DFT results

An Al substitutional complexed with the O interstitial in c-silicon (energetically preferred configuration in each charge state) was studied in HSE06 hybrid DFT, where its ΔEf (q = +1, EF = E_VBM) at a hydrostatic volume change ΔV/V0 = -1.5% equals 80 meV, its ΔEf (q = +1, EF = E_VBM) at a hydrostatic volume change ΔV/V0 = +1.5% equals -79 meV, its formation energy shift for q = +1 at EF = EV under -2% in-plane biaxial strain on (001), energetically preferred orientation equals -86 meV, its formation energy shift for q = +1 at EF = EV under +2% in-plane biaxial strain on (001), energetically preferred orientation equals -126 meV, its formation enthalpy change of the defect in charge state +1 with uniaxial loading along [110] to -1% strain, preferred orientation, Fermi energy at the valence-band edge equals -78 meV and its formation enthalpy change of the defect in charge state +1 with uniaxial loading along [110] to +1% strain, preferred orientation, Fermi energy at the valence-band edge equals -32 meV.